DFT results

| Formula | Symmetry | Case | Method | Result |
|---|---|---|---|---|
| Ru2Co3Cu5 | P-6m2 | -1% biaxial strain in the (10-10) plane | DFT-PBE | magnetic moment 0.38 μB/atom |
| rock salt PbS | - | -0.5% biaxial strain in the (001) plane | PET-OMat-S (machine-learned potential) | lowest optical phonon at the zone centre (negative if imaginary) 40.48 cm⁻¹ |
| PbZnSe2 | R3m | at 3 GPa | DFT-PBEsol | change in volume -6.674 % |
| WTeO6 | Pmma | - | DFT-PBEsol | formation energy -1.46 eV/atom |